Simulation summary

Al4Y4O11 (P1), electrons as charge carriers by r2SCAN with spin–orbit coupling => 900 K Seebeck coefficient when doped to 1e+18 carriers per cubic centimeter -741 uV/K, 900 K Seebeck coefficient when doped to 1e+19 carriers per cubic centimeter -543 uV/K, 900 K Seebeck coefficient when doped to 1e+20 carriers per cubic centimeter -346 uV/K, 900 K Seebeck coefficient when doped to 1e+21 carriers per cubic centimeter -155 uV/K
KSnSb (P63mc), holes by r2SCAN with spin–orbit coupling (remark: The undoped crystal's own electrons and holes change the coefficient by 10 μV/K or more up to 10¹⁸ per cm³ at 600 K and up to 10¹⁹ at 900 K, and the second set's often at heavier doping and lower temperature too. Those values, of which some even have their sign reversed, hang on the gap, and on giving electrons and holes the same relaxation time. r2SCAN usually makes a gap too narrow. HSE06 gives these bands a gap of 0.64 eV) => 900 K Seebeck coefficient when doped to 1e+18 carriers per cubic centimeter -66 uV/K, 900 K Seebeck coefficient when doped to 1e+19 carriers per cubic centimeter 236 uV/K, 900 K Seebeck coefficient when doped to 1e+20 carriers per cubic centimeter 163 uV/K
C2H6N4NaO4P (C2/c), electrons as charge carriers by r2SCAN with spin–orbit coupling => 900 K Seebeck coefficient when doped to 1e+18 carriers per cubic centimeter -705 uV/K, 900 K Seebeck coefficient when doped to 1e+19 carriers per cubic centimeter -507 uV/K, 900 K Seebeck coefficient when doped to 1e+20 carriers per cubic centimeter -310 uV/K, 900 K Seebeck coefficient when doped to 1e+21 carriers per cubic centimeter -121 uV/K
Sr2BaAs4 (Fdd2), p-type conduction by r2SCAN with spin–orbit coupling (remark: The undoped crystal's own electrons and holes change the coefficient by 10 μV/K or more up to 10¹⁸ per cm³ at 600 K and up to 10¹⁹ at 900 K, and the second set's often at heavier doping and lower temperature too. Those values, of which some even have their sign reversed, hang on the gap, and on giving electrons and holes the same relaxation time. r2SCAN usually makes a gap too narrow. HSE06 gives these bands a gap of 1.11 eV) => 900 K Seebeck coefficient when doped to 1e+18 carriers per cubic centimeter -249 uV/K, 900 K Seebeck coefficient when doped to 1e+19 carriers per cubic centimeter 381 uV/K, 900 K Seebeck coefficient when doped to 1e+20 carriers per cubic centimeter 364 uV/K, 900 K Seebeck coefficient when doped to 1e+21 carriers per cubic centimeter 171 uV/K
Ta2CaO6 (C2/m), p-type conduction by HSE06 with spin–orbit coupling => 900 K Seebeck coefficient when doped to 1e+18 carriers per cubic centimeter 837 uV/K, 900 K Seebeck coefficient when doped to 1e+19 carriers per cubic centimeter 638 uV/K, 900 K Seebeck coefficient when doped to 1e+20 carriers per cubic centimeter 441 uV/K, 900 K Seebeck coefficient when doped to 1e+21 carriers per cubic centimeter 250 uV/K
defect chalcopyrite In2ZnTe4, p-type conduction by r2SCAN with spin–orbit coupling => 900 K Seebeck coefficient when doped to 1e+18 carriers per cubic centimeter 625 uV/K, 900 K Seebeck coefficient when doped to 1e+19 carriers per cubic centimeter 432 uV/K, 900 K Seebeck coefficient when doped to 1e+20 carriers per cubic centimeter 243 uV/K, 900 K Seebeck coefficient when doped to 1e+21 carriers per cubic centimeter 96 uV/K
FePSe (P2_1/c), electrons as charge carriers by r2SCAN with spin–orbit coupling (remark: The undoped crystal's own electrons and holes change the coefficient by 10 μV/K or more up to 10¹⁹ per cm³ at 900 K, and the second set's often at heavier doping and lower temperature too. Those values hang on the gap, and on giving electrons and holes the same relaxation time. r2SCAN usually makes a gap too narrow) => 900 K Seebeck coefficient when doped to 1e+18 carriers per cubic centimeter -434 uV/K, 900 K Seebeck coefficient when doped to 1e+19 carriers per cubic centimeter -648 uV/K, 900 K Seebeck coefficient when doped to 1e+20 carriers per cubic centimeter -474 uV/K, 900 K Seebeck coefficient when doped to 1e+21 carriers per cubic centimeter -276 uV/K
TlCuZrS3 (Cmcm), holes by r2SCAN with spin–orbit coupling (remark: The undoped crystal's own electrons and holes change the coefficient by 10 μV/K or more up to 10¹⁹ per cm³ at 900 K, and the second set's often at heavier doping and lower temperature too. Those values hang on the gap, and on giving electrons and holes the same relaxation time. r2SCAN usually makes a gap too narrow. HSE06 gives these bands a gap of 1.54 eV) => 900 K Seebeck coefficient when doped to 1e+18 carriers per cubic centimeter 232 uV/K, 900 K Seebeck coefficient when doped to 1e+19 carriers per cubic centimeter 450 uV/K, 900 K Seebeck coefficient when doped to 1e+20 carriers per cubic centimeter 270 uV/K, 900 K Seebeck coefficient when doped to 1e+21 carriers per cubic centimeter 114 uV/K
BaAu2F8 (I-4), electrons by r2SCAN with spin–orbit coupling (remark: The electrons are so heavy that they may hop rather than move in bands, which the calculation assumes) => 900 K Seebeck coefficient when doped to 1e+18 carriers per cubic centimeter -829 uV/K, 900 K Seebeck coefficient when doped to 1e+19 carriers per cubic centimeter -630 uV/K, 900 K Seebeck coefficient when doped to 1e+20 carriers per cubic centimeter -432 uV/K, 900 K Seebeck coefficient when doped to 1e+21 carriers per cubic centimeter -231 uV/K
CaS2O3·6H2O (P-1), holes by r2SCAN with spin–orbit coupling (remark: The holes are so heavy that they may hop rather than move in bands, which the calculation assumes) => 900 K Seebeck coefficient when doped to 1e+18 carriers per cubic centimeter 828 uV/K, 900 K Seebeck coefficient when doped to 1e+19 carriers per cubic centimeter 630 uV/K, 900 K Seebeck coefficient when doped to 1e+20 carriers per cubic centimeter 431 uV/K, 900 K Seebeck coefficient when doped to 1e+21 carriers per cubic centimeter 230 uV/K
YSi3N5 (P2_12_12_1), electrons as charge carriers by r2SCAN with spin–orbit coupling => 900 K Seebeck coefficient when doped to 1e+18 carriers per cubic centimeter -817 uV/K, 900 K Seebeck coefficient when doped to 1e+19 carriers per cubic centimeter -619 uV/K, 900 K Seebeck coefficient when doped to 1e+20 carriers per cubic centimeter -420 uV/K, 900 K Seebeck coefficient when doped to 1e+21 carriers per cubic centimeter -222 uV/K
Ba2GeO4 (P21/c), electrons by HSE06 with spin–orbit coupling => 900 K Seebeck coefficient when doped to 1e+18 carriers per cubic centimeter -518 uV/K, 900 K Seebeck coefficient when doped to 1e+19 carriers per cubic centimeter -322 uV/K, 900 K Seebeck coefficient when doped to 1e+20 carriers per cubic centimeter -144 uV/K